Q: What does DFT (PBEsol) give for NaCu3O2 in R-3m, No. 166 (keeping the InCu3O2 lattice) (remark: doubtful)?
A: The ⟨dNN⟩ (Na site, 2-fold coordination) is 2.443 angstrom.

Task: estimate the DFT (PBEsol) result for NaCu7O4 in C2/m, No. 12.
Answer: ⟨dNN⟩ (Na site, 2-fold coordination) 2.177 angstrom